Q: What does DFT-r2SCAN give for the RbBiF₆ (11-20) surface (R-3, #148) (film thickness 7.8 Å)?
A: The surface energy per unit area is 0.1 J/m².

Task: estimate the DFT-r2SCAN result for an antimony-for-bismuth substitution in Au₇Bi (Fm-3m, #225) (substitution level 1/4).
Answer: lattice parameter along the a axis 8.448 Å, average nearest-neighbor distance at the 12-coordinate dopant site 2.956 Å and volumetric strain based on volume per atom -0.722 %